First-principles data

compound & space group & case & method & result \\
\hline
zinc-blende MgSe & F-43m & - & WC & conduction-band effective mass 0.18 mₑ \\
Hf$_2$Ti$_2$NbN$_5$ & #166 & (0001)-plane biaxial strain: +2.4%, cell clamped out of plane & GAM & density of states N(E) averaged over approximately E$_F$ ± 0.2 eV 0.402 states/eV per atom \\